Simulation summary

hydroxylated wurtzite ZnO(0001), with 5.6 bridging OH per nm², ordered monolayer of the aminosilane C10H17NSi (O-H* + R-SiMe2(NMe2) → O-SiMe2R* + HNMe2, R = phenyl), 2.77 molecules/nm², 2 per cell; rev-vdW-DF2 (remark: this kind of calculation missed its lab check; the polar slab has an unscreened field; such changes were mostly too negative; includes a rearrangement of the surface); change in work function on coating (the step in the vacuum level, with no band bending) 1.18 eV
Nb (Im-3m, No. 229), substitutional Be dopant (BeNb); optB86b-vdW on r2SCAN geometries (remark: not checked against measurements); solution energy (against bulk Be) 0.66 eV
a bilayer of GaSe-type Ga2SSe (S-Ga-Ga-Se from the bottom) on GaSe with its upper layer shifted 5/6 of the cell's long diagonal from AbbA AbbA stacking, sites lettered from the bottom, anions in capitals, strained to a common lattice, AbbA BccB is at 1/3; r2SCAN+rVV10 (remark: not checked against measurements); energy relative to AbbA BccB stacking 43.19 meV per unit cell; interlayer spacing between the facing atomic planes 3.625 Å; electrostatic potential step (vacuum above minus below) 229.2 mV
AlOs (Pm-3m, No. 221), Be-on-Os substitution (BeOs); optB86b-vdW on r2SCAN geometries (remark: not checked against measurements); solution energy (against bulk Be and bulk Os) 0.75 eV
SiO2(101) (α-cristobalite, 4.9 single silanols/nm²), reaction O-SiH2Me* + H2O → O-SiHMe(OH)* + H2 (co-reactant's ligand exchange; following O-H* + SiH3Me → O-SiH2Me* + H2; the grafted Si is bonded to one O of the surface), A_cell = 1.63 nm²; RPBE//r2SCAN+rVV10 (remark: not checked against measurements); adsorption energy before reaction (negative if bound) -0.28 eV; reaction energy (from the separated reactants to the separated products) -1.06 eV; reaction energy (from the separated reactants to the adsorbed products, before desorption) -1.05 eV; desorption energy of the gaseous product -0.01 eV
gas-phase oxidative addition of Si2H6 to RuH2(PF3)3 to form RuH2(SiH3)2(PF3)3; transition-state theory with Eckart tunneling on PW6B95-D3(BJ)//ωB97X-D3(BJ) (remark: the same calculation in ωB97M-V missed its lab check on rates; overstated, as the saddle lies below the reactants; may be far slower at low pressure); log10 of the rate constant in cm³ molecule⁻¹ s⁻¹ (100 °C, high-pressure limit) -12.5; log10 of the rate constant in cm³ molecule⁻¹ s⁻¹ (200 °C, high-pressure limit) -13.1; log10 of the rate constant in cm³ molecule⁻¹ s⁻¹ (300 °C, high-pressure limit) -13.5; log10 of the rate constant in cm³ molecule⁻¹ s⁻¹ (400 °C, high-pressure limit) -13.7
aqueous Sn(OH)F2-OSn(OH)3 + F⁻ reaction (Sn–O cleavage, SnO2 cluster model), plus 3 explicit H2O, etchant conc. 1 M, route beginning with attachment of the incoming group to the metal; ωB97M-V/SMD//B3LYP-D4 (remark: this method missed its lab check; the metal has fewer neighbors than in many solids, so may react far more easily than its film; the metal may hold too few waters; ωB97M-V's barriers on metals are below measured ones; forms with a further bridge, which can be much lower, were left out); gas-phase electronic part of the Gibbs energy barrier at 25 °C 29.4 kJ/mol; continuum solvation part of the Gibbs energy barrier at 25 °C 38.7 kJ/mol; zero-point part of the Gibbs energy barrier at 25 °C -0.1 kJ/mol; thermal enthalpy part of the Gibbs energy barrier at 25 °C -0.8 kJ/mol; entropic (-TΔS) part of the Gibbs energy barrier at 25 °C 1.3 kJ/mol
gas-phase ligand-exchange reaction Ni(acac)2 + SiCl4 → Ni(acac)Cl + SiCl3OC(CH3)(CHC(CH3)(O)), acac: acetylacetonate; ωB97X-D3(BJ) (remark: a ground state's spin is unsure); reaction entropy at 298 K and 1 bar 20.5 J/(mol K); zero-point contribution to the reaction enthalpy 1.5 kJ/mol